Calculated properties

## gaseous GaMe(nBu)⁻, anion of: butyl(methyl)gallium
ωB97M-V//ωB97X-D3(BJ) results
ground-state 2S + 1 value: 1

## Σ3 (112)[1-10] symmetric tilt grain boundary of CsCl-structured RuAl with substitutional Ag on Al sites, 1.15 solute atoms per nm²
LAK + Landauer transport results
remark: the same calculation in r2SCAN missed its lab check on pure metals' clean boundaries; a lower, rearranged form isn't counted; may not be converged
impurity-induced excess boundary resistance (resistance × area): 0.095 fΩ m²
specific resistance: 0.792 fΩ m²
mean electron reflectance: 51.9 %
Landauer conductance per unit area: 0.6556 ×10¹⁵ S/m²

## a-InGaZnO4 (cooling rate 270 K/ps), Zn atom (bonded to 4 O; 3.54 Å from the defect) at an O vacancy holding two H (charge 0; as two H on metals; the missing O was bonded to 1 In, 1 Ga and 2 Zn; nearest metals Ga at 1.8 Å, Zn at 2.0 Å, In at 2.2 Å, Zn at 2.3 Å and In at 3.6 Å)
DFT (r2SCAN) results
remark: such values missed their lab check; a learned potential made the glass
⁶⁷Zn quadrupolar coupling constant C_Q: 24.5 MHz
EFG asymmetry parameter η: 0.36

## alpha-germanium, point defect Y_Ge, charge -1, Y relaxed off the site
HSE06 (partly with r2SCAN force constants) + T-matrix results
remark: not checked against measurements; from a small supercell, whose images affect the defect strongly; rough, as an atom is too loosely held to be harmonic
frequency of resonant phonon scattering: 1.1 THz

## F substituting for one Si atom at a depth of 5.1 Å in Si-terminated PtSi(011), axes b < a < c
BEEF-vdW on rescaled rev-vdW-DF2 geometries results
remark: the same calculation in rev-vdW-DF2 missed its lab check on pure metals
E_f(F_Si) vs. HF(g) − 0.5 H2(g) and solid Si: 2.12 eV

## surface reaction Ta(NH3)Cl3(a) → Ta(NH2)Cl3(a) + H(a) on the N termination of ε-TaN(10-11)
harmonic transition-state theory on optB88-vdW//rev-vdW-DF2 results
remark: the same calculation in rev-vdW-DF2 missed its lab check on barriers; further bonds break past the saddle
log10 of the forward rate constant in s⁻¹ at 200 °C: 6.3
log10 of the forward rate constant in s⁻¹ at 300 °C: 7.3
log10 of the forward rate constant in s⁻¹ at 400 °C: 8.1
log10(k_rev/s⁻¹) at 300 °C, per site at unit coverages: -4.2

## bond breaking in a free VI molecule to give neutral V and I atoms
r2SCAN-D4//ωB97X-D3(BJ) results
remark: not checked against measurements; includes a large, rough spin-orbit shift; a ground state's spin is unsure
dissociation energy at 0 K: 3.61 eV

## the gas-phase dissociative electron attachment e⁻ + Ge(SH)3 → Ge(SH)2 + SH⁻
CCSD(T)//ωB97X-D3(BJ) results
remark: not checked against measurements
thermochemical reaction threshold ΔE(0 K): -0.96 eV

## O-vacancy defect near the interface of an amorphous HfO2 film on amorphous InGaZnO4, 3.3 Å into the amorphous HfO2 from interface 2, at a site bonded to 4 Hf, Fermi level at the VBM of amorphous InGaZnO4, against O2 molecules
hybrid DFT (HSE06) results
remark: one site in one model; a lower structure may be missing; not checked against measurements
formation energy (q = +2): -2.44 eV

## iridium (space group Fm-3m), in biaxial tension in (111), equal strains in the plane, free along its normal
RPBE results
remark: not checked against measurements; in r2SCAN an instability sets in before the peak
ideal biaxial tensile strength σid (first peak in true stress): 39.7 GPa
nominal equibiaxial strain at the stress maximum: 13 %

## elementary step MoCl* → Mo* + Cl* on Mo(110) in the presence of 23.2 preadsorbed B* per nm², 1.12 nm² cell
harmonic transition-state theory on rev-vdW-DF2 results
remark: this method missed its lab check on clean surfaces' barriers
log10 of the forward rate constant in s⁻¹ at 200 °C: -7.8
log10 of the forward rate constant in s⁻¹ at 300 °C: -4.3
log10 of the forward rate constant in s⁻¹ at 400 °C: -1.9
log10(k_rev/s⁻¹) at 300 °C, per site at unit coverages: 8.5

## the gas-phase dissociation IrOCl3⁻ → IrCl3⁻ + O
ωB97M-V//ωB97X-D3(BJ) results
remark: not checked against measurements; unsure, as CCSD(T) disagrees; a ground state's spin is unsure
E_diss at 0 K: 3.97 eV